{"compound": "Hf3Ge3N8", "space_group": "R-3m", "method": "r2SCAN", "mean electronic relative permittivity": 7.681, "long-wavelength refractive index (mean over directions)": 2.772}
{"compound": "ZnPI", "space_group": "Cmcm", "method": "HSE06+D3(BJ)", "remark": "doubtful", "calculated smallest direct gap [eV]": 0.212}